Computed values

| formula | space group | method | E_f [eV per atom] |
|---|---|---|---|
| YGa2N3 | P-3m1, trigonal | PET-MAD-S 1.6+D3(BJ) (machine-learned potential) | -0.77 |
| CoCr3O7 | R-3, rhombohedral | PBE+U | -1.84 |
| Rh4SbAs | R-3m, rhombohedral | PBEsol | -0.34 |
| CoMnTe2 | P-3m1, trigonal | PET-OMat-S (machine-learned potential) | -0.10 |